DFT results

According to PBEsol, intermetallic Fe5Mn2Ni5 (space group C2/m) (remark: doubtful) has a mean distance from Mn to its 12 nearest neighbours of 2.467 Å.

At the PBEsol level, intermetallic Pd4MnPt5Ni4 (space group Amm2) shows a mean distance from Mn to its 12 nearest neighbours of 2.718 Å.

At the PBEsol level, intermetallic Sc2Mn2CoAl (space group C2/m) shows a mean distance from Mn to its 12 nearest neighbours of 2.684 Å and a mean distance from Co to its 12 nearest neighbours of 2.680 Å.

At the PBEsol level, Mn5FePt2Ni8 (space group P-1) shows a mean distance from Mn to its 12 nearest neighbours of 2.548 Å.

At the r²SCAN level, intermetallic MnFePt2Ni8 (space group C2/m) shows a mean distance from Mn to its 12 nearest neighbours of 2.593 Å and a mean distance from Fe to its 12 nearest neighbours of 2.574 Å.

According to r²SCAN, intermetallic MnFePtNi9 (space group Amm2) has a mean distance from Mn to its 12 nearest neighbours of 2.521 Å.

At the r²SCAN level, the manganese boride MnB3 (space group C2/m) shows a mean distance from Mn to its 12 nearest neighbours of 2.210 Å.